Crystal; Method; Remark; Base-10 logarithm of the forward reaction rate constant in s⁻¹ at 200 °C; Base-10 logarithm of the forward reaction rate constant in s⁻¹ at 300 °C; Base-10 logarithm of the forward reaction rate constant in s⁻¹ at 400 °C; log10 kb (s⁻¹ per site, unit coverages) at 300 °C
elementary step PF2O* + * → PF2* + O* on Ru(0001); harmonic transition-state theory on RPBE//rev-vdW-DF2; -; 0.3; 2.5; 4.0; 0.3
fragmentation of surface-bound Ni(cyclo[CCHCHCHCH])(NO) into Ni(NO) and cyclo[CCHCHCHCH] adsorbates on silicon-terminated NiSi2(111); harmonic transition-state theory on r2SCAN+rVV10//rev-vdW-DF2; the same calculation in rev-vdW-DF2 missed its lab check on barriers; -2.1; 1.1; 3.3; 3.6
the reaction (CH3)3CN* → CH3C(CH3)CH3* + N* on Si-terminated tetragonal WSi2(112); harmonic transition-state theory on rev-vdW-DF2; "this method missed its lab check on barriers; the saddle is mainly another motion than the bond's breaking"; -0.2; 2.4; 4.2; -4.4
elementary step TiNCl3* → TiCl3* + N* over the TiN(100) facet terminated by both nitrogen and titanium; harmonic transition-state theory on RPBE//rev-vdW-DF2; -; -14.4; -9.6; -6.2; 11.0